Computed values

compound, case, functional, remark, "log10 kb (s⁻¹ per site, unit coverages) at 300 °C"
the reaction cyclo[CCCHCHCHCH]* → cyclo[CCCCHCHCH]* + H* on Si-terminated tetragonal WSi2(112) precovered with 14.5 Si per nm², 1.24 nm² cell, harmonic transition-state theory on r²SCAN+rVV10//rev-vdW-DF2, "the same calculation in rev-vdW-DF2 missed its lab check on clean surfaces' barriers; the surface itself rearranges; the layer rearranges into a lower form than its reference; the barrier may be far too high, as the path may not begin at the reactant's lowest pose; the search may have missed a lower arrangement of the layer", -5.9
dissociation of adsorbed CH3CH2I into adsorbed CH3CHI and H on PF3-precovered Ir(111) (2.9 PF3 per nm²), lateral cell area: 1.03 nm², harmonic transition-state theory on r²SCAN+rVV10//rev-vdW-DF2, the same calculation in rev-vdW-DF2 missed its lab check on clean surfaces' barriers; an adsorbed state may be short-lived; further bonds break past the saddle, 5.4
reaction Ru(CH3)(Cp)* → Ru(Cp)* + CH3* on Ru(0001), -, harmonic transition-state theory on optB88-vdW//rev-vdW-DF2, "the same calculation in rev-vdW-DF2 missed its lab check on barriers; the barrier may be far too high, as the top wasn't joined to the reactant; no saddle, as the path falls straight to the products", 4.3
reaction Rh(cyclo[CCH2CH2CHCHCH2CH2CH])(Cp)* → Rh(Cp)* + cyclo[CCH2CH2CHCHCH2CH2CH]* on Rh(100), -, harmonic transition-state theory on rev-vdW-DF2, "this method missed its lab check on barriers; the barrier may be too low, as DFT didn't follow the whole path; the barrier may be far too high, as the path may not begin at the reactant's lowest pose", 4.6
CuI* decomposition into Cu* + I* on aluminum-terminated θ-CuAl2(001) with 6.8 CH3 per nm² already adsorbed, lateral cell area: 1.46 nm², harmonic transition-state theory on rev-vdW-DF2, "this method missed its lab check on clean surfaces' barriers; the surface itself rearranges; the layer rearranges into a higher form than its reference, and a lower one may exist; an adsorbed atom has sunk below the surface; no saddle, as the path falls straight to the products", 10.1
PF3(ads) → PF2(ads) + F(ads) on Al-terminated NiAl(100), -, harmonic transition-state theory on RPBE//rev-vdW-DF2, an adsorbate has partly split; further bonds break past the saddle, -2.9
reaction HCl* → Cl* + H* on Ru/Si-terminated CsCl-type RuSi(110) precovered with 6.2 P per nm², lateral cell area: 0.97 nm², harmonic transition-state theory on RPBE//rev-vdW-DF2, the surface itself rearranges, 7.2
the reaction SiH3Cl* → SiH3* + Cl* on Ni-terminated δ-Ni2Si(100) (axes b < a < c) precovered with 2.9 PF3 per nm², 1.05 nm² cell, harmonic transition-state theory on rev-vdW-DF2, "this method missed its lab check on clean surfaces' barriers; the layer rearranges into a higher form than its reference, and a lower one may exist; the barrier may be too high, as the path starts above the reactants' lowest state", 3.9
the reaction MoHCp(CO)3* → MoH(cyclo[CCHCHCHCH])(CO)3* + H* on Mo(110), -, harmonic transition-state theory on optB88-vdW//rev-vdW-DF2, "the same calculation in rev-vdW-DF2 missed its lab check on barriers; an adsorbate's ring lies on the surface, and has nearly left its metal; a much lower path may exist; it probably has a faster way to split", -2.8
surface reaction SiH2I2_ad → SiHI2_ad + H_ad on Si-terminated NiSi2(111) in the presence of 8.7 coadsorbed Cl per nm², lateral cell area: 1.15 nm², harmonic transition-state theory on rev-vdW-DF2, "this method missed its lab check on clean surfaces' barriers; the surface itself rearranges; an adsorbed state may be short-lived; the layer rearranges into a higher form than its reference, and a lower one may exist", 4.6
reaction Ir(C2H4)2(Cp)* → Ir(cyclo[CCHCHCHCH])(C2H4)2* + H* on Si-terminated IrSi(011) (axes b < a < c), -, harmonic transition-state theory on rev-vdW-DF2, "this method missed its lab check on barriers; an adsorbate's ring lies on the surface, and has nearly left its metal; the barrier may be far too high, as the path may not begin at the reactant's lowest pose", -4.6
surface reaction SiClI3_ads → SiClI2_ads + I_ads on NiSi(010) terminated by both Ni and Si atoms (axis convention b < a < c), -, harmonic transition-state theory on RPBE//rev-vdW-DF2, "it probably has a faster way to split; no saddle, as the path falls straight to the products; a reactant or product has no intact minimum", 2.9
the reaction CH4* → CH3* + H* on Si-terminated NbSi2(10-12) precovered with 7.8 CH3 per nm², 1.53 nm² cell, harmonic transition-state theory on r²SCAN+rVV10//rev-vdW-DF2, "the same calculation in rev-vdW-DF2 missed its lab check on clean surfaces' barriers; the surface itself rearranges; the layer rearranges into a higher form than its reference, and a lower one may exist; may include a further rebuilding of the surface", 5.9
the reaction CHN(CH)CHCHN* → CHN(C)CHCHN* + H* on Co/Si-terminated CoSi2(110), -, harmonic transition-state theory on r²SCAN+rVV10//rev-vdW-DF2, the same calculation in rev-vdW-DF2 missed its lab check on barriers; the surface itself rearranges, 5.9